When Pd2Ta3 (I4/mmm) is calculated with PET-MAD-S 1.6 (machine-learned potential), the c44 is 94.21 GPa and the isotropic Poisson ratio (VRH) is 0.376.

When Ti3Ru5 (P-6m2) is calculated with DFT-r2SCAN, the density of electronic states g(E) within roughly 0.2 eV on either side of the Fermi level is 1.228 states/eV per atom.

We ran DFT-r2SCAN on Cs4TlCl5 (I4) (-2.4% uniaxial strain along [100]) and found that its V/N is 41 Å3/atom.

We ran DFT-HSE06 on NbMoCN (P2_1/m) and found that its V/N is 11 Å3/atom.

When GaBiO2S (P4mm) is calculated with DFT-PBEsol, the formation energy from the elements is -1.3 eV/atom.

When Sc2TlO4F (C2/m) is calculated with SevenNet-0 (machine-learned potential), the V/N is 12 Å3/atom.

We ran DFT (LDA) on Al2CuIr (P-6m2) (on the lattice of NiCuAl2) and found that its density of electronic states g(E) within roughly 0.2 eV on either side of the Fermi level is 0.484 states/eV per atom.

When SiSb2Te4 (R-3m) is calculated with r2SCAN+rVV10, the a-axis lattice constant is 4.226 Å, the cell parameter along the c axis is 41.25 Å, the theoretical density is 6.107 g cm⁻³ and the nearest-neighbor distance averaged over all atoms is 2.959 Å.